Computed values

Al6Cu7Ni (R-3m, No. 166) by r2SCAN → theoretical energy gap 0.00 eV
KInMo3O8 (P63mc) by HSE06 → theoretical energy gap 1.84 eV